DFT results

Calculations on the aqueous conversion of [Sn(NH3)2(H2O)2]²⁺ (distorted seesaw, singlet) to [Sn(NH3)2(H2O)]²⁺ (trigonal pyramidal, singlet) (balanced by liquid water) with ωB97M-V/SMD//B3LYP-D4 with no outer waters (remark: not checked against measurements) yield a ΔG°(25 °C) of 8.5 kJ/mol.

With LC-ωPBE-D3(BJ)/SMD//B3LYP-D4 with no outer waters, we obtain for the aqueous conversion of [Ga(C2H3O2)(H2O)5]²⁺ (octahedral, singlet, ligand bound by 1 carboxyl O) to [Ga(C2H3O2)(H2O)4]²⁺ (octahedral, singlet, ligand bound by 2 carboxyl O) (balanced by liquid water; ligand, in any protonation state: acetate) (remark: not checked against measurements) a ΔG°(25 °C) of 12.4 kJ/mol.

With ωB97M-V/SMD//B3LYP-D4 with 12 explicit outer waters and a learned potential's vibrations, we obtain for the aqueous conversion of [Ce(OH)(H2O)7]³⁺ (dodecahedral, singlet) to [Ce(OH)(H2O)8]³⁺ (capped square antiprismatic, singlet) (balanced by liquid water) (remark: not checked against measurements; unsure by about 10 kJ/mol) a ΔG°(25 °C) of 13.0 kJ/mol.

With LC-ωPBE-D3(BJ)/SMD//B3LYP-D4 with no outer waters, we obtain for the aqueous conversion of [Cd(H2O2)(OH)2(H2O)2] (distorted square pyramidal, singlet, ligand bound by 1 OH, protonated at O and coordinated O) to [Cd(HO2)(OH)(H2O)3] (square pyramidal, singlet, ligand bound by 1 O, protonated at O) (balanced by liquid water; ligand, in any protonation state: peroxide) (remark: not checked against measurements) a ΔG°(25 °C) of 1.3 kJ/mol.

With ωB97M-V/SMD//B3LYP-D4 with no outer waters, we obtain for the aqueous conversion of [CeF2(H2O)6]²⁺ (dodecahedral, singlet) to [CeF2(H2O)7]²⁺ (tricapped trigonal prismatic, singlet) (equation balanced using liquid H2O) (remark: not checked against measurements) a ΔG°(25 °C) of 20.6 kJ/mol.

With LC-ωPBE-D3(BJ)/SMD//B3LYP-D4 with no outer waters, we obtain for the aqueous conversion of [Zn(C2H5O7P2)(H2O)4]⁻ (octahedral, singlet, ligand bound by 2 phosphoryl O, protonated at alcohol O and phosphoryl O) to [Zn(C2H5O7P2)(H2O)2]⁻ (tetrahedral, singlet, ligand bound by 2 phosphoryl O, protonated at alcohol O and phosphoryl O) (balanced by liquid water; ligand, in any protonation state: 1-hydroxyethane-1,1-diphosphonate) (remark: not checked against measurements) a ΔG°(25 °C) of -6.4 kJ/mol.

With r²SCAN-D4/SMD//B3LYP-D4 with no outer waters, we obtain for the aqueous conversion of [Al(C3H2O4)(H2O)4]⁺ (octahedral, singlet, ligand bound by 2 carboxyl O) to [Al(C3H3O4)(OH)(H2O)4]⁺ (octahedral, singlet, ligand bound by 1 carboxyl O, protonated at carboxyl O) (balanced by liquid water; ligand, in any protonation state: malonate) (remark: not checked against measurements) a ΔG°(25 °C) of 29.5 kJ/mol.

Calculations on the aqueous conversion of [Hf(NO3)(OH)3(H2O)3] (capped octahedral, singlet, ligand bound by 1 O) to [Hf(NO3)(OH)3(H2O)] (octahedral, singlet, ligand bound by 2 O) (balanced by liquid water; ligand, in any protonation state: nitrate) with r²SCAN-D4/SMD//B3LYP-D4 with no outer waters (remark: not checked against measurements) yield a ΔG°(25 °C) of -13.5 kJ/mol.

Calculations on the aqueous conversion of [Ta(O2)2(OH)2(H2O)]⁻ (distorted pentagonal bipyramidal, singlet, ligand bound by 4 O) to [Ta(O2)2(OH)2]⁻ (trigonal prismatic, singlet, ligand bound by 4 O) (balanced by liquid water; ligand, in any protonation state: peroxide) with LC-ωPBE-D3(BJ)/SMD//B3LYP-D4 with no outer waters (remark: not checked against measurements) yield a ΔG°(25 °C) of 6.1 kJ/mol.

Calculations on the aqueous conversion of [Ru(C2H3O3)(H2O)4]²⁺ (octahedral, doublet, ligand bound by 1 alcohol OH and 1 carboxyl O, protonated at coordinated alcohol O) to [Ru(C2H3O3)(H2O)5]²⁺ (octahedral, doublet, ligand bound by 1 alcohol O, protonated at carboxyl O) (balanced by liquid water; ligand, in any protonation state: glycolate) with ωB97M-V/SMD//B3LYP-D4 with 12 explicit outer waters and a learned potential's vibrations (remark: not checked against measurements; unsure by about 10 kJ/mol) yield a ΔG°(25 °C) of 20.0 kJ/mol.

Calculations on the aqueous conversion of [Si(C4H4O6)(OH)3]⁻ (trigonal bipyramidal, singlet, ligand bound by 1 alcohol O and 1 carboxyl O, protonated at alcohol O and carboxyl O) to [Si(C4H3O6)(OH)2]⁻ (tetrahedral, singlet, ligand bound by 1 alcohol O and 1 carboxyl O, protonated at alcohol O) (balanced by liquid water; ligand, in any protonation state: L-tartrate) with r²SCAN-D4/SMD//B3LYP-D4 with no outer waters (remark: not checked against measurements) yield a ΔG°(25 °C) of 18.5 kJ/mol.

With LC-ωPBE-D3(BJ)/SMD//B3LYP-D4 with no outer waters, we obtain for the aqueous conversion of [Zn(C3H4N2)2(H2O)4]²⁺ (octahedral, singlet, ligand bound by 2 ring N, protonated at ring N ×2) to [Zn(C3H4N2)2(H2O)2]²⁺ (tetrahedral, singlet, ligand bound by 2 ring N, protonated at ring N ×2) (balanced by liquid water; ligand, in any protonation state: imidazole) (remark: not checked against measurements) a ΔG°(25 °C) of -20.0 kJ/mol.

Calculations on the aqueous conversion of [Cu(C4H4O6)(H2O)3] (octahedral, doublet, ligand bound by 1 alcohol OH and 2 carboxyl O, protonated at alcohol O and coordinated alcohol O) to [Cu(C4H4O6)(H2O)2] (square pyramidal, doublet, ligand bound by 1 alcohol OH and 2 carboxyl O, protonated at alcohol O and coordinated alcohol O) (balanced by liquid water; ligand, in any protonation state: L-tartrate) with r²SCAN-D4/SMD//B3LYP-D4 with no outer waters (remark: not checked against measurements) yield a ΔG°(25 °C) of 2.8 kJ/mol.

With ωB97M-V/SMD//B3LYP-D4 with no outer waters, we obtain for the aqueous conversion of [Zn(NH3)3(H2O)3]²⁺ (distorted octahedral, singlet) to [Zn(NH3)3(H2O)]²⁺ (tetrahedral, singlet) (equation balanced using liquid H2O) (remark: not checked against measurements) a ΔG°(25 °C) of -19.7 kJ/mol.

Calculations on the aqueous conversion of [Sb(C3H2O4)(OH)(H2O)] (seesaw, singlet, ligand bound by 2 carboxyl O) to [Sb(C3H3O4)(OH)2] (trigonal pyramidal, singlet, ligand bound by 1 carboxyl O, protonated at carboxyl O) (balanced by liquid water; ligand, in any protonation state: malonate) with PBE0-D3(BJ)/SMD//B3LYP-D4 with no outer waters (remark: not checked against measurements) yield a ΔG°(25 °C) of 6.0 kJ/mol.

With ωB97M-V/SMD//B3LYP-D4 with 12 explicit outer waters and a learned potential's vibrations, we obtain for the aqueous conversion of [Co(C6H5N3)(H2O)5]³⁺ (octahedral, singlet, ligand bound by 1 ring N, protonated at ring N) to [Co(C6H5N3)(H2O)5]³⁺ (octahedral, quintet, ligand bound by 1 ring N, protonated at ring N) (ligand, in any protonation state: benzotriazole) (remark: not checked against measurements; unsure by about 10 kJ/mol) a ΔG°(25 °C) of 52.0 kJ/mol.

Calculations on the aqueous conversion of [Ga(NO3)(OH)(H2O)4]⁺ (octahedral, singlet, ligand bound by 1 O) to [Ga(NO3)(OH)(H2O)3]⁺ (octahedral, singlet, ligand bound by 2 O) (balanced by liquid water; ligand, in any protonation state: nitrate) with r²SCAN-D4/SMD//B3LYP-D4 with no outer waters (remark: not checked against measurements) yield a ΔG°(25 °C) of 4.5 kJ/mol.

Calculations on the aqueous conversion of [Ti(H3SiO4)(OH)5]²⁻ (octahedral, singlet, ligand bound by 1 O, protonated at O ×3) to [TiO(H3SiO4)(OH)3]²⁻ (square pyramidal, singlet, ligand bound by 1 O, protonated at O ×3) (balanced by liquid water; ligand, in any protonation state: silicate) with PBE0-D3(BJ)/SMD//B3LYP-D4 with no outer waters (remark: not checked against measurements) yield a ΔG°(25 °C) of -21.1 kJ/mol.

Calculations on the aqueous conversion of [Cu(C2H8N2)(H2O)3]²⁺ (square pyramidal, doublet, ligand bound by 2 amine N) to [Cu(C2H8N2)(H2O)4]²⁺ (octahedral, doublet, ligand bound by 2 amine N) (balanced by liquid water; ligand, in any protonation state: ethylenediamine) with r²SCAN-D4/SMD//B3LYP-D4 with no outer waters (remark: not checked against measurements) yield a ΔG°(25 °C) of 3.8 kJ/mol.

Calculations on the aqueous conversion of [MoO2(C2H2O3)(OH)(H2O)]⁻ (distorted octahedral, singlet, ligand bound by 1 alcohol O and 1 carboxyl O) to [MoO3(C2H3O3)(H2O)]⁻ (octahedral, singlet, ligand bound by 1 alcohol OH and 1 carboxyl O, protonated at coordinated alcohol O) (balanced by liquid water; ligand, in any protonation state: glycolate) with PBE0-D3(BJ)/SMD//B3LYP-D4 with no outer waters (remark: not checked against measurements) yield a ΔG°(25 °C) of 25.3 kJ/mol.

With ωB97M-V/SMD//B3LYP-D4 with no outer waters, we obtain for the aqueous conversion of [Mn(C3H4N2)(H2O)5]²⁺ (octahedral, sextet, ligand bound by 1 ring N, protonated at ring N) to [Mn(C3H4N2)(H2O)4]²⁺ (trigonal bipyramidal, sextet, ligand bound by 1 ring N, protonated at ring N) (balanced by liquid water; ligand, in any protonation state: imidazole) (remark: not checked against measurements) a ΔG°(25 °C) of 10.8 kJ/mol.

With ωB97M-V/SMD//B3LYP-D4 with no outer waters, we obtain for the aqueous conversion of [AsO2(HO2)(OH)]⁻ (tetrahedral, singlet, ligand bound by 1 O, protonated at O) to [AsO(HO2)(OH)3]⁻ (trigonal bipyramidal, singlet, ligand bound by 1 O, protonated at O) (balanced by liquid water; ligand, in any protonation state: peroxide) (remark: not checked against measurements) a ΔG°(25 °C) of 27.0 kJ/mol.

Calculations on the aqueous conversion of [Al(C2O4)(OH)(H2O)3] (octahedral, singlet, ligand bound by 2 carboxyl O) to [Al(C2O4)(OH)(H2O)2] (trigonal bipyramidal, singlet, ligand bound by 2 carboxyl O) (balanced by liquid water; ligand, in any protonation state: oxalate) with LC-ωPBE-D3(BJ)/SMD//B3LYP-D4 with no outer waters (remark: not checked against measurements) yield a ΔG°(25 °C) of 8.1 kJ/mol.

Calculations on the aqueous conversion of [Si(C2H3O2)(OH)3] (tetrahedral, singlet, ligand bound by 1 carboxyl O) to [Si(C2H3O2)(OH)3(H2O)] (trigonal bipyramidal, singlet, ligand bound by 1 carboxyl O) (balanced by liquid water; ligand, in any protonation state: acetate) with LC-ωPBE-D3(BJ)/SMD//B3LYP-D4 with no outer waters (remark: not checked against measurements) yield a ΔG°(25 °C) of 39.4 kJ/mol.